Simulation summary

The recoil ejection of Hf from the surface of fluorinated monoclinic HfO2(001) with 7.6 bridging F per nm² (kick 25° from the outward normal at a random open azimuth to the Hf atom, which has 4 Hf-O and 2 Hf-F bonds to the surface and lies 1.13 Å below the highest atom, 1.06 nm² cell at 0 K, one trajectory after a recoil of 30.67 eV, the departing fragment being the kicked atoms with any ligands that hung on them, less any that have broken away) was studied in r2SCAN molecular dynamics (remark: may be off, as the trajectory didn't conserve energy well), where its restoring force on the departing fragment at 93.23 fs equals 0.73 eV/Å, its restoring force on the departing fragment at 114.64 fs equals -0.09 eV/Å, its restoring force on the departing fragment at 135.53 fs equals 4.98 eV/Å, its restoring force on the departing fragment at 160.53 fs equals 2.55 eV/Å, its restoring force on the departing fragment at 192.58 fs equals 0.53 eV/Å and its restoring force on the departing fragment at 231.05 fs equals 6.99 eV/Å.